Calculated properties

| crystal | symmetry | system | method | calculated band gap [eV] |
|---|---|---|---|---|
| VGe2 | P6_222 | biaxially strained by +3.6% in the (11-20) plane | optB88-vdW | 0.00 |